{"compound": "Ba₂HfSnO₆", "space_group": "No. 225", "method": "DFT-r2SCAN", "effective LO phonon energy ħω_LO [meV]": 63}
{"compound": "SnS₂", "space_group": "No. 227", "method": "DFT-r2SCAN", "effective LO phonon energy ħω_LO [meV]": 33}
{"compound": "Cs₆K₃AlSb₄", "space_group": "No. 194", "method": "r2SCAN+rVV10 and r2SCAN", "effective LO phonon energy ħω_LO [meV]": 13}
{"compound": "AgScSnS₄", "space_group": "No. 74", "method": "DFT-r2SCAN", "effective LO phonon energy ħω_LO [meV]": 37}